First-principles data

* BiInPBr, nanosheet, +2% in-plane biaxial strain: WC (remark: doubtful) EA 4.97 eV